hybrid DFT (HSE06) run on substitutional Nb_Hf in a Mo(110)/m-HfO₂(010)/Mo(110) stack with 5.6 excess O atoms per nm², site in the monoclinic-phase HfO₂ film with 7 O bonds, 10.5 Å from the electrode's outermost plane at interface 2, 9.4×10¹³ cm⁻² (remark: one site in one model; a hybrid's energy for a metal is a doubtful reference; not checked against measurements) finished: formation energy at the electrode's Fermi level (against bcc Nb and hcp Hf) = 3.32 eV